DFT results

When SnGeSi in P3m1, no. 156 is calculated with WC, the density of states within about 0.4 eV of the Fermi level is 0.088 states/eV per atom.
When a nickel-on-cobalt substitution (Ni<sub>Co</sub>) in TiTaRuCo in P4mm, no. 99 (25% Ni-doped) is calculated with DFT-LDA, the density of states within about 0.4 eV of the Fermi level is 0.993 states/eV per atom, the spin polarisation near the Fermi level is 0.56 %, the net spin moment of the cell is 0.790 μB and the largest spin moment on one atom is 0.227 μB.
We ran r²SCAN+rVV10 on NbMoSe<sub>3</sub>S in P3m1, no. 156 and found that its density of states within about 0.4 eV of the Fermi level is 0.397 states/eV per atom.
When BaCu3Ga4 in P4/mmm is calculated with DFT (PBE), the density of states within about 0.4 eV of the Fermi level is 0.447 states/eV per atom.
We ran DFT-LDA on Co<sub>2</sub>NiSi<sub>6</sub> in P-3m1, no. 164 and found that its density of states within about 0.4 eV of the Fermi level is 0.227 states/eV per atom.
We ran LAK on HfNb3N4 in Pm-3m and found that its density of states within about 0.4 eV of the Fermi level is 0.440 states/eV per atom.
When Ti3C2Ge in P63/mmc is calculated with DFT (PBEsol), the density of states within about 0.4 eV of the Fermi level is 0.306 states/eV per atom.
When TiCo<sub>3</sub>N in Pm-3m, no. 221 is calculated with DFT (PBEsol), the density of states within about 0.4 eV of the Fermi level is 1.043 states/eV per atom, the spin polarisation near the Fermi level is -14.21 % and the largest spin moment on one atom is 0.827 μB.
When an indium-on-cobalt substitution (In<sub>Co</sub>) in FeCoC<sub>2</sub>O<sub>6</sub> in R-3, no. 148 (1 out of 4) is calculated with PBE+U (remark: doubtful), the density of states within about 0.4 eV of the Fermi level is 0.161 states/eV per atom and the spin polarisation near the Fermi level is -94.92 %.
We ran TPSS on a tantalum-on-vanadium substitution (Ta<sub>V</sub>) in Zr<sub>3</sub>VC<sub>4</sub> in Pm-3m, no. 221 (1 out of 4) and found that its density of states within about 0.4 eV of the Fermi level is 0.353 states/eV per atom.
As measured, Fe (fcc, Fm-3m) has an ordered moment of 0.7 μB (for Fe, metastable fcc phase). We ran AM05 on iron in I4/mmm, no. 139 and found that its density of states within about 0.4 eV of the Fermi level is 1.376 states/eV per atom and its largest spin moment on one atom is 1.523 μB.
When a neutral Cu vacancy in ZrCuSiAs in P4/nmm (32-atom cell) is calculated with DFT (PBEsol), the density of states within about 0.4 eV of the Fermi level is 0.196 states/eV per atom.